Computed values

compound, system, functional, mean density of states in a window of roughly ±0.2 eV centred on EF [states/eV per atom]
MoC, "thin film exposing the (10-10) face, ~10 Å thick", GGA-PBE, 0.412